Crystal, System, Method, Remark, ¹⁷O quadrupole coupling C_Q (eQV_zz/h) [MHz]
amorphous InGaZnO4 quenched at 270 K/ps, "O atom (bonded to 3 In and 1 Zn; 3.06 Å from the defect) at an O vacancy holding one H (charge -1; as H on metal; the missing O was bonded to 1 In, 1 Ga and 2 Zn; nearest metals Ga at 1.9 Å, Zn at 2.1 Å, In at 2.3 Å, Ga at 2.4 Å and Zn at 2.5 Å)", LAK on r2SCAN geometries, "such values missed their lab check; a learned potential made the glass; metals trap two of the electrons, and in HSE06 such forms are almost never as stable as charge +1", 2.83